{"compound": "BC₂P", "space_group": "P222₁, No. 17", "method": "PET-OMat-S (machine-learned potential)", "shear modulus (VRH average) [GPa]": 247.3, "modulus of elasticity (Hill average) [GPa]": 554.4}
{"compound": "AgCuSn", "space_group": "I4/mmm, No. 139", "method": "PET-OMat-S (machine-learned potential)", "shear modulus (VRH average) [GPa]": 20.32, "modulus of elasticity (Hill average) [GPa]": 55.98, "elastic stiffness c11 [GPa]": 101.6, "elastic stiffness c12 [GPa]": 49.66, "elastic stiffness c13 [GPa]": 66.81, "elastic stiffness c33 [GPa]": 131.8}
{"compound": "H₄HfTi", "space_group": "R3̄m, No. 166", "method": "PET-MAD-S 1.6 (machine-learned potential)", "shear modulus (VRH average) [GPa]": 27.23, "modulus of elasticity (Hill average) [GPa]": 76.25, "elastic stiffness c11 [GPa]": 180.0, "elastic stiffness c12 [GPa]": 110.6, "elastic stiffness c13 [GPa]": 93.28, "elastic stiffness c33 [GPa]": 192.7}
{"compound": "Cd₈SSe₆Te", "space_group": "F4̄3m, No. 216", "method": "PET-OMat-S+D3(BJ) (machine-learned potential)", "shear modulus (VRH average) [GPa]": 13.89, "modulus of elasticity (Hill average) [GPa]": 38.06, "ω_max(Γ) of the simulation cell [cm-1]": 243.7, "ΔE_mix vs. P4̄3m Cd₄Se₃S and P4̄3m Cd₄TeSe₃ [meV atom⁻¹]": 5.518, "ν_VRH": 0.370, "isotropic aggregate V_P [km s⁻¹]": 3.503}
{"compound": "InAlO3", "space_group": "Cm", "method": "MACE-MPA-0 (machine-learned potential)", "shear modulus (VRH average) [GPa]": 39.01, "modulus of elasticity (Hill average) [GPa]": 102.1, "ω_max(Γ) of the simulation cell [cm-1]": 690.5, "ν_VRH": 0.308, "isotropic aggregate V_P [km s⁻¹]": 5.132, "S-wave velocity of the polycrystalline material [km s⁻¹]": 2.702}
{"compound": "Rb2H4ZnCdO2I6", "space_group": "P1", "method": "MACE-MPA-0 (machine-learned potential)", "shear modulus (VRH average) [GPa]": 2.43, "modulus of elasticity (Hill average) [GPa]": 6.41, "ω_max(Γ) of the simulation cell [cm-1]": 3531, "ΔE_mix vs. Cc RbH₂CdOI₃ and Cc RbH₂ZnOI₃ [meV atom⁻¹]": -0.419, "ν_VRH": 0.318, "isotropic aggregate V_P [km s⁻¹]": 1.597}
{"compound": "CGe₃Si", "space_group": "Cm, No. 8", "method": "PET-OMat-S (machine-learned potential)", "shear modulus (VRH average) [GPa]": 60.93, "modulus of elasticity (Hill average) [GPa]": 149.3, "ω_max(Γ) of the simulation cell [cm-1]": 741.9, "ΔE_mix vs. Cm Ge₃Si₂ and Cm Ge₃C₂ [meV atom⁻¹]": 7.063}
{"compound": "GaInN₂", "space_group": "Cm, No. 8", "method": "PET-OMAD-S (machine-learned potential)", "shear modulus (VRH average) [GPa]": 70.78, "modulus of elasticity (Hill average) [GPa]": 183.7, "ν_VRH": 0.297, "empirical Vickers hardness estimate [GPa]": 10.69, "isotropic aggregate V_P [km s⁻¹]": 6.097, "S-wave velocity of the polycrystalline material [km s⁻¹]": 3.274}